{"formula": "SrCa4Ir", "sg": "I4/m", "xc": "r2SCAN", "average volume per atom [Å³/atom]": 39.4}
{"formula": "LaIr3B2", "sg": "P6/mmm, No. 191", "case": "(11-21) surface", "xc": "r2SCAN", "vacuum work function [eV]": 3.92}
{"formula": "hafnium oxysulfide (HfOS)", "sg": "P213, No. 198", "case": "temperature: 300", "xc": "r2SCAN", "lattice thermal conductivity κ_L in the c direction at 300 K from the phonon BTE with the r2SCAN functional [W m-1 K-1]": 9.11}
{"formula": "RuOs", "sg": "Pmma, No. 51", "xc": "r2SCAN", "shear modulus G [GPa]": 244, "elastic modulus (E) [GPa]": 603}
{"formula": "Zr2O", "sg": "Pnnm, No. 58", "xc": "r2SCAN", "density ρ [g/cm³]": 6.92, "formation energy with respect to competing phases [meV per atom]": 24, "cohesive energy [eV atom⁻¹]": 6.70, "electronic density of states at the Fermi level N(E_F) [per eV per atom]": 0.39}
{"formula": "CaYIr4", "sg": "F-43m, No. 216", "xc": "r2SCAN", "density ρ [g/cm³]": 13.97, "formation energy with respect to competing phases [meV per atom]": -2, "cohesive energy [eV atom⁻¹]": 6.49, "electronic density of states at the Fermi level N(E_F) [per eV per atom]": 0.89}
{"formula": "Cd2SbAs", "sg": "Pca21", "xc": "r2SCAN+rVV10", "density ρ [g/cm³]": 6.71, "formation energy with respect to competing phases [meV per atom]": 2, "cohesive energy [eV atom⁻¹]": 2.24}
{"formula": "GdYH2O2", "sg": "I-42d", "xc": "r2SCAN", "bulk modulus B [GPa]": 130}
{"formula": "disilicon dinitride oxide (Si2ON2)", "sg": "Aea2, No. 41", "xc": "r2SCAN", "calculated band-gap energy [eV]": 5.60}
{"formula": "ZnMn2WN4", "sg": "I-4, No. 82", "case": "temperature: 300", "xc": "HSE06", "4-phonon scattering normalised by total scattering for heat-transporting modes at 300 K (phonon Boltzmann equation, HSE06 hybrid DFT) [%]": 7.9, "phonon mean-free-path at a normalised accumulated thermal conductivity of 0.5 at 300 K (Peierls–Boltzmann equation, HSE06) [nm]": 148.4}
{"formula": "HfAl4C4", "sg": "P-3m1, No. 164", "case": "temperature: 300", "xc": "Boltzmann equation in PET-MAD, on a structure that the potential relaxed and DFT didn't", "average phonon linewidth-to-frequency ratio at 300 K from the Boltzmann transport equation with a machine-learned interatomic potential [%]": 0.79, "wave-like tunneling fraction of κ_L at 300 K from the Boltzmann transport equation with a machine learning potential [%]": 0.74, "relative contribution of four-phonon processes to the scattering of heat-carrying modes at 300 K, from the Boltzmann transport equation with a machine-learned potential [%]": 2.6, "phonon mean free path at 50% cumulative lattice thermal conductivity at 300 K (BTE, machine-learning potential) [nm]": 42.3}
{"formula": "RbBaSb", "sg": "P63/mmc, No. 194", "xc": "r2SCAN", "magnetic moment [μ_B/atom]": 0.00}